Formula & Space group & Case & Functional & Result \\
\hline
rhombohedral LaAlO3 & R-3c & N on O's site next to a vacancy of O, charge +3, C1 symmetry & HSE06 at r2SCAN's lattice & length of the defect's N-O bond 1.578 Å \\
m-zirconia & - & Ge atom occupying a Zr lattice site adjacent to a N atom occupying an O lattice site (Ge_Zr–N_O), defect charge +1, O site with CN = 3, C1 point symmetry & HSE06 at r2SCAN's lattice & length of the defect's N-O bond 1.463 Å \\
HfZrO4 (HZO) & #7 & Al atom occupying a Zr lattice site adjacent to a N atom occupying an O lattice site (Al_Zr–N_O), C1-symmetry defect of charge +1 at a 3-fold coordinated oxygen site, polar orthorhombic structure with alternating (001) layers of hafnium and zirconium & r2SCAN & length of the defect's N-O bond 1.425 Å; interatomic distance d_Al–O from the defect Al, averaged over 2 adjacent O atoms 1.833 Å; total magnetic moment (spin contribution) 1 Bohr magnetons \\
bixbyite In2O3 & Ia-3 & Mg on In's site next to N on O's site, charge +2, C1 symmetry & r2SCAN & length of the defect's N-O bond 1.262 Å; interatomic distance d_Mg–O from the defect Mg, averaged over 3 adjacent O atoms 2.014 Å; total magnetic moment (spin contribution) 2 Bohr magnetons \\